Calculated properties

According to r2SCAN+rVV10, epsilon-titanium(II) hydride in I4/mmm (at 3 GPa) has a density of states N(E) averaged over approximately EF ± 0.2 eV of 0.302 states/eV per atom.
According to DFT (PBE), PtCu3 in P-6m2 has a density of states N(E) averaged over approximately EF ± 0.2 eV of 0.360 states/eV per atom and a mean Fermi velocity ⟨vF⟩ of 8.225 10⁵ m/s.